Calculated properties

crystal; space group; theory; result
ScPSe4; P-1; r2SCAN+rVV10 shifted to the HSE06 gap; "long-wavelength index of refraction 2.68; optical dielectric constant 7.20; n at 589 nm 3.02; static electronic birefringence 0.321; optical birefringence at 589 nm 0.504; lowest photon energy with direct absorption coefficient α_dir ≥ 1 μm⁻¹ 1.94 eV"
magnesium gallium sulfide; C2/c; r2SCAN shifted to the HSE06 gap; "long-wavelength index of refraction 2.28; optical dielectric constant 5.21; n at 589 nm 2.38; static electronic birefringence 0.056; optical birefringence at 589 nm 0.065; Vd 18"